Simulation summary

Q: What does HLE17 give for Ba2La2O5 (space group P21/c)?
A: The reflectance at 589 nm is 13.04 %, the index of refraction n for 589 nm light is 2.131, the optical extinction coefficient at a wavelength of 589 nm is 0.000, the index of refraction n for 193 nm light is 2.398 and the optical extinction coefficient at a wavelength of 193 nm is 0.591.

Q: What does rev-vdW-DF2 give for triclinic HfPtSe4 (space group #1) (ordered Cm structure with 33% unlike-atom pairs)?
A: The volume is 24.1 Å^3/atom.